* cubic PdSn2 [Fm-3m]: DFT (LDA) B_0 102 GPa
* Sc2GeTe [P63/mmc]: DFT-PBEsol B_0 75 GPa
* tetragonal CuZr2As3 [P-4m2]: DFT-HSE06 B_0 120 GPa
* Ta2TiNi6Al3 [Immm]: DFT-PBEsol B_0 197 GPa
* tetragonal TaNbRu3Co3 [P4mm]: DFT-PBEsol B_0 281 GPa
* orthorhombic ordered W0.5Mo0.5Pt [Pmmm]: DFT-r2SCAN B_0 308 GPa
* Rb5NaS2Te [P4/mmm]: HISS B_0 13 GPa
* Fr2NbSeCl5 [I4mm]: DFT-PBEsol B_0 11 GPa
* tetragonal ordered Rb0.5Na0.5MgAs [P4mm]: DFT-PBEsol B_0 23 GPa
* trigonal ordered ZnSe0.5Te0.5 [P3m1]: DFT-PBEsol B_0 56 GPa
* Pt3Se8 [R-3]: DFT-HSE06 B_0 77 GPa
* monoclinic CsZnInBr4Cl2 [C2]: DFT-PBEsol B_0 16 GPa
* tetragonal ordered Cs0.25Rb0.5K0.25H [P4/mmm]: DFT-HSE06 B_0 12 GPa
* tetragonal Ba4MgAl [P4/mmm]: DFT-HSE06 B_0 13 GPa
* orthorhombic VAg [Pmma]: DFT-PBEsol B_0 162 GPa
* CuGa2AsS2 [I-4m2]: PET-MAD-S 1.6+D3(BJ) (machine-learned potential) B_0 75 GPa
* hexagonal bismuth selenoiodide (BiSeI) [P63mc]: PET-OMAD-S+D3(BJ) (machine-learned potential) B_0 29 GPa
* InBSb2 [P-4m2]: DFT-HSE06 B_0 66 GPa
* La2NbAsO8 [I-4m2]: MACE-MPA-0+D3(BJ) (machine-learned potential) B_0 117 GPa
* monoclinic BaPbPtO3 [C2/m]: DFT-PBEsol B_0 90 GPa
* hexagonal CaYS2 [P63/mmc]: PET-OMAD-S (machine-learned potential) B_0 75 GPa
* rock-salt SnSb [Fm-3m]: DFT-r2SCAN B_0 58 GPa
* Ag3In2 [P-3m1]: MACE-MPA-0 (machine-learned potential) B_0 57 GPa
* tetragonal SrBe2P2 [I4/mmm]: SOGGA11 B_0 63 GPa
* monoclinic La3YSc4S12 [Pm]: DFT-PBEsol B_0 79 GPa
* Li2RaPbSe4 [I-42m]: DFT-PBEsol B_0 33 GPa
* trigonal In2AlNAs2 [P3m1]: PET-OMAD-S (machine-learned potential) B_0 72 GPa
* GaPO2S2 [P1]: SevenNet-0 (machine-learned potential) B_0 23 GPa
* orthorhombic PtPdAgMg [Pmmm]: PET-OMAD-S (machine-learned potential) B_0 139 GPa
* monoclinic ZrSnSe4 [C2/m]: rVV10 B_0 35 GPa
* rhombohedral ordered Ga0.5Al0.5Sb [R3m]: DFT-PBEsol B_0 53 GPa
* rhombohedral BiSb3S2Te4 [R3m]: PET-OMat-S+D3(BJ) (machine-learned potential) B_0 33 GPa